r²SCAN predicts that SnIn$_5$Cu$_2$Ni [P4/mbm] has an E$_f$ of -0.05 eV/atom.
r²SCAN gives TcAg$_{24}$Sb$_7$O$_{31}$F [P1] an E$_f$ of -0.79 eV/atom.
r²SCAN predicts that TcHg$_8$Mg$_7$Se$_8$S$_8$ [R3m] has an E$_f$ of -0.76 eV/atom.
r²SCAN gives MgAg$_2$GeO$_4$ [C2/m] an E$_f$ of -1.54 eV/atom.
r²SCAN gives CuNi$_4$Hf [F$\bar{4}$3m] an E$_f$ of -0.35 eV/atom.
r²SCAN predicts that InBe$_{31}$PTe$_{31}$ [Cm] has an E$_f$ of -0.45 eV/atom.
GGA-PBEsol predicts that Sn$_{10}$Au$_8$OsMg$_8$ [I$\bar{4}$m2] has an E$_f$ of -0.36 eV/atom.
revTPSS predicts that V$_5$B$_6$ [I4$_1$/amd] has an E$_f$ of -0.92 eV/atom.
vdW-DF3-opt2 gives Nb4SiS8F3 [R3m] an E$_f$ of -1.59 eV/atom.
r²SCAN+rVV10 gives Bi$_7$RuO$_{32}$N$_8$ [Cm] an E$_f$ of -0.73 eV/atom.
PBE0 predicts that Pa$_4$CuTl$_{11}$F$_{32}$ [Cm] has an E$_f$ of -2.95 eV/atom.
r²SCAN+rVV10 gives SnCsGeSiP$_3$ [C2/m] an E$_f$ of -0.30 eV/atom.
r²SCAN gives MoVHf$_2$Si$_2$ [P$\bar{4}$m2] an E$_f$ of -0.74 eV/atom.
r²SCAN+rVV10 gives CdIn3SbTe4 [Pa-3] an E$_f$ of -0.38 eV/atom.
r²SCAN gives ZrSrGeO$_5$ [C2/c] an E$_f$ of -2.99 eV/atom.
HSE predicts that Al$_7$GaAg$_4$Na$_4$O$_{16}$ [P3m1] has an E$_f$ of -2.23 eV/atom.